Calculated properties

At the r2SCAN+rVV10 level, the orthorhombic InSn2S4(100) surface in Cmmm, No. 65 shows a work function of 4.85 eV.

At the strained cells' levels (r2SCAN, without spin-orbit coupling) level, rhombohedral SrBi2Te4 in R-3m, No. 166 shows a holes' deformation potential of 3.0 eV.